Calculated properties

Formula, Space group, Method, Density of states N(E) averaged over approximately EF ± 0.4 eV [states/eV per atom], Formation energy referenced to the R3m phases of Ta3NbC3 and W3NbC3 [meV per atom]
Nb2WTa5C6, "Pm, #6", GGA-PBEsol, 0.324, 22.23